Q: What does r2SCAN-D4//PBE0-D3(BJ) give for the gas-phase reaction ReF6 + NH3 → ReF5(NH2) + HF (remark: not checked against measurements; spin-orbit coupling is treated only roughly; the barrier from the reactants' complex may be much higher)?
A: The ΔH^‡ at 298 K for one step, referenced to isolated reactants is 62.3 kJ mol⁻¹.

Q: What does r2SCAN ΔSCF on HSE06 geometries give for an O atom (bonded to 1 Si at 1.66 Å and 1 Hf at 1.98 Å with an angle of 104°; 2.1 Å from the defect's centre; 0.7 Å into the amorphous SiO2 from the interface) at interstitial H (charge -1; 2.3 Å into the amorphous SiO2 from the interface) in a stack of monoclinic HfO2(001) on amorphous SiO2 (remark: atoms' shifts narrowly missed their lab check; one small model of the interface; includes a wider rearrangement of the stack; atoms move off their sites)?
A: The O 1s CLS vs. the same atom with the defect absent is -2.89 eV.

Q: What does r2SCAN+rVV10 give for tetragonal (P42/nmc) HfO2 with Si on 6.25% of the cation sites and uncompensated vacancies on 3.12% of the O sites (stress-free, one quasi-random Hf30Si2O62 cell) (remark: not checked against measurements)?
A: The shortest cell edge in the pseudocubic setting is 5.013 Å, the middle pseudocubic lattice parameter is 5.033 Å and the longest pseudocubic lattice parameter is 5.177 Å.

Task: estimate the HSE06 result for two H sitting in one O vacancy of amorphous In-Ga-Zn oxide having In:Ga:Zn = 3:1:2 (Fermi energy set to the CBM, with respect to ½O2 and ½H2) (remark: a learned potential made the glass; not checked against measurements).
Answer: formation energy standard deviation among defect sites, charge +2 0.46 eV and formation energy standard deviation among defect sites, charge 0 0.37 eV

Task: estimate the r2SCAN+rVV10 result for an Al(110) substrate with a pseudomorphic Cu coating (remark: this method missed its lab check on wetting; two layers have merged into one denser, buckled layer).
Answer: ΔE_f (ML 2) per atom vs. unstrained bulk metal 0.45 eV and ΔE_f (ML 3) per atom vs. unstrained bulk metal -0.14 eV

Task: estimate the LAK on r2SCAN geometries result for an O atom (bonded to 2 In and 2 Zn; 2.76 Å from the defect) at interstitial H (charge -1; as a hydroxyl; nearest metals In at 2.6 Å, Zn at 2.6 Å, In at 2.6 Å, In at 2.6 Å and Zn at 2.7 Å) in non-crystalline In–Ga–Zn oxide with [In]:[Ga]:[Zn] = 2:1:1 (remark: such values missed their lab check; a learned potential made the glass; it may ionize in a larger cell; metals trap two of the electrons, and in HSE06 such forms are almost never as stable as charge +1; the sign means little, as η is near 1).
Answer: ¹⁷O quadrupolar coupling constant C_Q 1.85 MHz

Task: estimate the HSE06 result for oxygen-vacancy–fluorine complex near the amorphous SiO2/amorphous InGaZnO4 interface (model no. 2) (5.7 angstroms inside the SiO2 (amorphous) from interface 2) (remark: one site in one model; this method missed its lab check).
Answer: isotropic 29Si hyperfine splitting constant of the atom bearing the most spin density, in the 0 charge state -1082.7 MHz

Task: estimate the B3LYP-D4/C-PCM with no outer waters result for aqueous [Si(C2O4)2(H2O)2] (octahedral, singlet, ligand bound by 4 carboxyl O; ligand, in any protonation state: oxalate).
Answer: d(O–H) of the most positively charged hydrogen 0.976 Å, ZPVE 285.7 kJ mol⁻¹ and coordination number of silicon 6

Q: What does DD-PBE0 give for a single F-for-O substitution in an amorphous oxide with cation composition In:Ga:Zn = 2:3:1 (at an O site originally bonded to Ga at 1.86 Å, In at 2.05 Å, Ga at 2.23 Å, Fermi level at the conduction band minimum, against ½F2 and ½O2) (remark: a learned potential made the glass; not checked against measurements; one site in one model; may include the glass's own relaxation)?
A: The defect formation energy, q = +1 is -0.10 eV and the defect formation energy, q = -1 is -0.73 eV.

Task: estimate the r2SCAN+rVV10//rev-vdW-DF2 result for CHCHC(O)CHCC adsorbed on the Rh(211) surface (remark: the same calculation in rev-vdW-DF2 missed its lab check; the slab's lower magnetic state isn't used).
Answer: E_form (ref. CH4(g), H2O(g), H2(g)) 6.96 eV

Task: estimate the CCSD(T)//ωB97X-D3(BJ) result for the gas-phase dissociation EtOH → CH2CH2OH + H (parent molecule: ethanol) (remark: not checked against measurements).
Answer: bond dissociation energy (BDE) at 0 K 4.32 eV

Q: What does HISS give for the point defect Bi_Si in beta-silicon nitride (#176) (overall spin moment 0 μB when the defect charge is +1, 1 μB when it is 0) (remark: one charge is never the lowest (negative U); such values missed their lab check)?
A: The vertical optical emission energy, conduction band to defect, charge +1 before capture is 2.87 eV, the vertical optical ionization energy, electron to the conduction band, initial charge state 0 is 4.85 eV, the vertical photoluminescence energy for hole capture at charge 0 is 1.78 eV and the vertical photoionization energy for hole emission from charge state +1 is 3.75 eV.

Task: estimate the transition-state theory on optB88-vdW//r2SCAN+rVV10 result for tetrakis(dimethylamido)hafnium adsorbed on a full inhibitor layer of bis(dimethylamino)dimethylsilane (bound by SiMe2(NMe2)2 → SiC4H12N* + C2H6N*; 1.3 per nm²), less one molecule per cell, on bare C54-phase TiSi2(001) (lateral cell area 1.57 nm², under 10 Pa of gas) (remark: not checked against measurements; the slab has a lower form; with estimated vibrations).
Answer: log₁₀ of the equilibrium fractional surface coverage of the undissociated molecule at 250 °C, reactions excluded 0.0

Task: estimate the r2SCAN + T-matrix and Boltzmann transport result for the point defect Rh_C in cubic diamond (carbon) (charge state +1, free-carrier scattering neglected, defect concentration 1 × 10²⁰ cm⁻³, T = 300 K, RTA) (remark: this method missed its lab check on dopants that give free carriers).
Answer: frequency below which phonons contribute 50% of κ_L 13 THz and phonon mean free path at 50% cumulative thermal conductivity 160 nm

Q: What does HSE06 on r2SCAN geometries give for a Zn atom (bonded to 4 O at 1.91 to 2.02 Å) in amorphous InGaZnO4 (defect-free, quenched sample 2) (remark: such values missed their lab check; a learned potential made the glass)?
A: The nuclear quadrupole coupling constant C_Q of ⁶⁷Zn is 21.9 MHz.

Task: estimate the ωB97M-V//PBE0-D3(BJ) result for the gas-phase reaction Ti(NMe2)3(OiPr) → Ti(NMe2)3(OH) + propene (remark: not checked against measurements).
Answer: single-step barrier height in enthalpy at 298 K 263.8 kJ mol⁻¹, Gibbs activation energy of the one-step reaction at 298 K and 1 bar 263 kJ mol⁻¹, Gibbs activation energy of the one-step reaction at 500 K and 1 bar 263 kJ mol⁻¹ and Gibbs activation energy of the one-step reaction at 700 K and 1 bar 262 kJ mol⁻¹